Computed values

Formula	Case	Theory	Remark	Result
α-quartz SiO2(10-10) with 7.6 × 10¹⁴ vicinal silanols cm⁻²	etch step (*O)2SiF2 + HF(g) + HF(g) → (*O)SiF3 + *OH + HF(g) (HF breaking the Si-O back bond, with a second HF as the proton's relay; once the site has reacted with 1 HF), 1.31 nm² surface cell	rev-vdW-DF2//r2SCAN+rVV10	r2SCAN+rVV10 missed its lab check on barriers; a higher saddle may lie on the way	activation barrier (from the adsorbed state) 1.77 eV; transition-state energy (relative to the separated reactants) 0.51 eV; reverse barrier (from the adsorbed products) 0.70 eV
Ta(110) with 0.8 Cl per nm² on its terrace	etch step *TaOCl + *Cl → TaOCl2(g) (the Ta is an adatom, and takes Cl from the terrace), 1.23 nm² cell	r2SCAN+rVV10	not checked against measurements; a higher saddle may lie on the way	activation barrier 0.84 eV; reverse barrier (from the adsorbed products) 0.24 eV
a-Na2Si2O5	reaction Na-O + NH3 → Na-NH2 + H-O of one molecule with one Na-O bond, at a representative 2.28 Å Na–O bond, with the attacked Na coordinated by 5 O, and the leaving O by 1 Si and 3 Na at 86°, 99° and 134° to that bond	PBE0-D3(BJ) on r2SCAN+rVV10 geometries	barely checked against measurements; a learned potential made the glass; other bonds change too; probably about 0.2 eV too low, to judge by coupled cluster on molecules; the search is unsure in glasses with a metal; includes the molecule's move from another atom, where it may react more easily	activation barrier (from the molecule's lowest state beside the bond) 1.60 eV
Ag(111) clean surface	reaction CoCp(CO)2 → Co(C5H5)(CO)* + CO* (dissociative adsorption), 1.15 nm² surface cell	RPBE//r2SCAN+rVV10	r2SCAN+rVV10 missed its lab check on barriers	activation barrier (from the adsorbed state) 1.16 eV; transition-state energy (relative to the separated reactants) 1.68 eV; reverse barrier 0.17 eV; overall barrier (largest rise from any state to a later one) 1.68 eV
single sheet of h-BN	reaction ZnEt2 → ZnEt* + Et* (dissociative adsorption), 1.35 nm² supercell	HSE06-D3(BJ)//r2SCAN+rVV10	r2SCAN+rVV10 missed its lab check on barriers	activation barrier (from the adsorbed state) 1.47 eV; transition-state energy (relative to the separated reactants) 0.95 eV; reverse barrier 0.09 eV; overall barrier (largest rise from any state to a later one) 1.47 eV
GaAs (110) surface, otherwise clean	reaction Cl* + H* → HCl(g) (recombinative desorption) at two bonded surface atoms (Ga-Cl and As-H), 1.35 nm² surface cell	ωB97M-V//r2SCAN+rVV10	r2SCAN+rVV10 missed its lab check on barriers	activation barrier 1.63 eV; reverse barrier (from the adsorbed products) 0.66 eV
Si0.5Ge0.5(100)-(2×1), with one H on each dimer atom	etch step H(g) → H (on its neighbour Si), with the surface's Ge-Si parted (the first reaction of H• near the Ge-Si back bond of (*Si)2(*SiH)GeH), near the site: one Si atom starts bonded to Si at 2.35, Ge at 2.38, Ge at 2.40, Ge at 2.41 Å, 1.22 nm² cell	r2SCAN+rVV10	this method missed its lab check on barriers; another bond may react more easily; no saddle was found; one random arrangement of the alloy; semilocal DFT tends to lower or remove radicals' barriers	activation barrier (from the start of the path) 0.00 eV
bare anatase TiO2(001)	etch step CCl4(g) → CCl3 (near the surface, with no covalent bond to it) + Cl (on 1 Ti), with the surface's Ti-O and Ti-O parted, where the CCl3 is held as a cation (CCl4 breaking its C-Cl bond), 1.28 nm² surface cell	r2SCAN+rVV10	not checked against measurements; the saddle may be that of another motion; the surface is metastable, as it has a lower form	activation barrier (from the adsorbed state) 0.89 eV; transition-state energy (relative to the separated reactants) 0.29 eV; reverse barrier 0.32 eV; overall barrier (largest rise from any state to a later one) 0.89 eV
a-Nb2O5	reaction Nb-O + CH3OH → Nb-OCH3 + H-O of one molecule with one Nb-O bond, one bond selected for low ETS, r = 3.39 Å, CN(attacked Nb) = 5 O, CN(leaving O) = 2 Nb, θ(Nb–O–Nb) = 113° and 134° relative to the bond	PBE0-D3(BJ) on r2SCAN+rVV10 geometries	barely checked against measurements; a learned potential made the glass; other bonds change too; probably about 0.2 eV too low, to judge by coupled cluster on molecules; the search is unsure in glasses with a metal; the attacked bond doesn't fully break	activation barrier (from the molecule's lowest state beside the bond) 0.22 eV
silicon (100) surface in the 2×1 reconstruction with one hydrogen atom at each end of every dimer	etch step (*Si)2(*SiH)SiBr + Br2(g) → (*Si)2SiBr2 + *SiHBr (Br2 breaking the Si-Si dimer bond), 1.18 nm² surface cell	RPBE//r2SCAN+rVV10	r2SCAN+rVV10 missed its lab check on barriers; a lower path may exist; for an etchant aimed at that atom, though a free one may go elsewhere	activation barrier (from the adsorbed state) 0.61 eV; transition-state energy (relative to the separated reactants) 0.70 eV; overall barrier (largest rise from any state to a later one) 0.70 eV
Ge(100) (2×1) surface with two H per dimer, one on each dimer atom	reaction Ge-H* + SiH2Cl2 → Ge-SiH2Cl* + HCl (ligand exchange on a hydrogen-ended surface), 1.28 nm² surface cell	rev-vdW-DF2//r2SCAN+rVV10	not checked against measurements	activation barrier (from the adsorbed state) 1.52 eV; transition-state energy (relative to the separated reactants) 1.26 eV; reverse barrier (from the adsorbed products) 1.01 eV; overall barrier (largest rise from any state to a later one, desorption included) 1.52 eV
a-ZnSnO3	reaction Zn-O + H2O → Zn-OH + H-O of one molecule with one Zn-O bond, one scissile bond of 2.01 Å picked for a low-energy TS, attacked Zn centre bearing 4 O, departing O bearing 2 Sn and 1 Zn at 98° and 132° to the scissile bond	r2SCAN+rVV10	barely checked against measurements; a learned potential made the glass; other bonds change too; probably about 0.2 eV too low, to judge by coupled cluster on molecules; the search is unsure in glasses with a metal	activation barrier (from the molecule's lowest state beside the bond) 0.46 eV